Simulation summary

PBEsol+DMFT predicts that Mn₂IrNi₃Ga₂ in No. 115 has a largest long-lived d-shell local moment in the paramagnetic state of 3.411 μ_B and a largest equal-time local magnetic moment of any d shell of 3.595 μ_B.
r2SCAN predicts that LiZr3C2 in P63/mmc has a heat of formation of -0.67 eV per atom.
r2SCAN predicts that Pb2H6Zn in P21/c has a directional harmonic mean hole mass ⟨1/mh*⟩⁻¹ of 0.426 m₀.
rev-vdW-DF2 gives CdGeTeO₆ in No. 162 (-0.5% biaxial strain parallel to (0001)) a volume of 12.7 Å^3/atom.
r2SCAN gives PbSr2RhO5 in Immm a theoretical density of 7.080 g/cm^3, an average nearest-neighbour interatomic distance of 2.190 Å, a cell length a of 3.780 Å, a cell length b of 5.988 Å, a lattice parameter c of 11.71 Å and an average distance from the Pb site to its 10 nearest neighbors of 2.882 Å.
r2SCAN predicts that KAgC2 in P42/mmc has a heat of formation of 0.29 eV per atom.
HSE12s predicts that K₃NbO₂SeS in No. 8 has a calculated bandgap energy of 3.96 eV.
r2SCAN gives Ga₂AlPAs₂ in No. 44 a directional harmonic mean hole mass ⟨1/mh*⟩⁻¹ of 0.207 m₀.
r2SCAN gives MgTaCoAu in No. 99 (in the unit cell of MgTaPtAu) a calculated bandgap energy of 0.00 eV.
MS0 predicts that Ta₅CoSi₂ in No. 115 has a D(E) averaged from about 0.2 eV below to about 0.2 eV above EF of 0.600 states/eV per atom.
PBEsol gives Sr₂OTe in No. 129 (6 GPa) an electron effective mass of 0.31 m₀.
AM05 predicts that Zr₃RuZn₂ in No. 123 (remark: doubtful: the average over energy may be far from the value at the Fermi level itself, and can even change the other way) has a D(E) averaged from about 0.4 eV below to about 0.4 eV above EF of 0.552 states/eV per atom.
DSH predicts that Hf₃SnS₇Se in No. 156 has a calculated bandgap energy of 1.39 eV.
PBEsol+DMFT gives cubic perovskite CaMnO₃ (remark: not the ground state) a largest long-lived d-shell local moment in the paramagnetic state of 2.871 μ_B and a largest equal-time local magnetic moment of any d shell of 3.083 μ_B.
MACE-MPA-0 (machine-learned potential) predicts that Mo3Co3Cu in R3m (at 8 GPa) has a volume of 12.9 Å^3/atom.
HSE06 gives BiVCl6 in R-3 (-1% uniaxial strain along [0001]) a net magnetization of 0.25 Bohr magnetons per atom.
MACE-MPA-0 (machine-learned potential) gives Y₅NiSe₄ in No. 87 (+1.6% biaxial strain parallel to (001)) a volume of 24.9 Å^3/atom.
r2SCANh gives LiRhSe₂ in No. 164 (4 GPa) a calculated lowest direct bandgap of 1.382 eV.
r2SCAN predicts that BaSrRh₂O₆ in No. 156 (+3.6% (0001) biaxial strain, out-of-plane dimension fixed) has a D(E) averaged from about 0.2 eV below to about 0.2 eV above EF of 0.605 states/eV per atom, an E_strained − E_unstrained of 16.07 meV atom⁻¹ and a half-trace of the in-plane stress tensor (compression negative) of 4.859 GPa.
SevenNet-0+D3(BJ) (machine-learned potential) gives Na2ScBiSe2S2 in P2/m (+1.5% biaxial strain in the (001) plane, other dimensions held) an E_strained − E_unstrained of 3.719 meV atom⁻¹ and a half-trace of the in-plane stress tensor (compression negative) of 1.675 GPa.
HSE12s gives MnFe₇ in No. 225 a D(E) averaged from about 0.2 eV below to about 0.2 eV above EF of 0.512 states/eV per atom, a spin polarization near the Fermi level of -64.25 % and a highest spin moment of any atom of 4.152 μ_B.
HSE06 gives Lu6Ga2N in Fm-3m a volume of 22.4 Å^3/atom.
HSE06 gives Be₂Zn₃S₅ in No. 160 a calculated lowest direct bandgap of 4.048 eV and a directional harmonic mean hole mass ⟨1/mh*⟩⁻¹ of 0.499 m₀.
r2SCAN predicts that TiNb₂C₂ in No. 127 has a volume of 11.6 Å^3/atom.
PBEsol predicts that PtAuPb2 in Pmma (remark: doubtful: it relaxed to a cell whose proportions differ from the given one's by over 8%) has a volume of 22.7 Å^3/atom.
HSE06 gives YCuC in P42/mmc a D(E) averaged from about 0.2 eV below to about 0.2 eV above EF of 0.085 states/eV per atom, a VRH shear modulus G of 54.26 GPa, a Young's modulus (Voigt–Reuss–Hill average) of 141.5 GPa, a stiffness matrix element C11 of 267.8 GPa, a stiffness matrix element C12 of 70.05 GPa and a stiffness matrix element C13 of 52.26 GPa.
r2SCAN+D3(BJ) predicts that TiZr₃S₄Se₄ in No. 156 has a bulk modulus B0 of 38 GPa.
PBEsol predicts that Ca₂SbH in No. 129 (remark: without LO-TO splitting) has a highest Γ-point phonon frequency of 971 cm-1.
HSE06 predicts that V₄Pd in No. 69 has a volume of 13.4 Å^3/atom.
PBEsol gives NaGaBi in C2/m a D(E) averaged from about 0.2 eV below to about 0.2 eV above EF of 0.125 states/eV per atom.
HSE12s predicts that YCu₂Sn₂ in No. 129 (+2% biaxial strain parallel to (001)) (remark: doubtful) has a D(E) averaged from about 0.2 eV below to about 0.2 eV above EF of 0.256 states/eV per atom and an E_strained − E_unstrained of 5.998 meV atom⁻¹.
r2SCAN+SOC gives Ba₃Mg₃In₂Ga in No. 189 (+3% biaxial strain parallel to (11-20)) a volume of 33.7 Å^3/atom.